Computed values

formula & space group & functional & theoretical band gap [eV] \\
\hline
In3S & R-3m & hybrid DFT (HSE06) & 0.00 \\